Calculations on orthorhombic Cr2SiO4 [Fddd, No. 70] with HSE06 yield a calculated E_gap of 3.94 eV.